DFT results

| crystal | symmetry | case | method | result |
|---|---|---|---|---|
| β-silicon nitride | - | (Al_Si + C_N) complex, charge +1, spin 1/2, on the N site with 3 Si at a mean 1.73 Å, about C1 symmetry, nucleus: N with 3 Si at 1.73 to 1.74 Å, 2.79 Å from the atom with the most spin | PBEsol on HSE06 geometries | isotropic ¹⁴N hyperfine coupling a 7.55 MHz; axial ¹⁴N hyperfine coupling b (A∥ = a + 2b) 3.65 MHz; quadrupole coupling eQVzz/h of ¹⁴N -1.85 MHz; net spin on the atom (in its Voronoi cell) 0.072 electrons |
| wurtzite GaN | P63mc | As on N's site, charge +1, spin 1/2, about C1 symmetry, nucleus: N with 4 Ga at 1.91 to 1.97 Å, 3.23 Å from the atom with the most spin | HSE06 hybrid DFT | isotropic ¹⁴N hyperfine coupling a 8.41 MHz; axial ¹⁴N hyperfine coupling b (A∥ = a + 2b) 5.37 MHz; quadrupole coupling eQVzz/h of ¹⁴N -0.49 MHz; field-gradient asymmetry η 0.30; net spin on the atom (in its Voronoi cell) 0.100 electrons; net s spin on the atom (in its PAW sphere) 0.004 electrons |
| wurtzite AlN | P63mc | interstitial N, charge 0, spin 1/2, about Cs symmetry, nucleus: N with 4 Al at 1.85 to 1.92 Å, 3.72 Å from the atom with the most spin, mean of 2 alike | HSE06 hybrid DFT | isotropic ¹⁴N hyperfine coupling a 3.71 MHz; axial ¹⁴N hyperfine coupling b (A∥ = a + 2b) 1.14 MHz; quadrupole coupling eQVzz/h of ¹⁴N -0.65 MHz; field-gradient asymmetry η 0.32; net spin on the atom (in its Voronoi cell) 0.019 electrons; net s spin on the atom (in its PAW sphere) 0.001 electrons |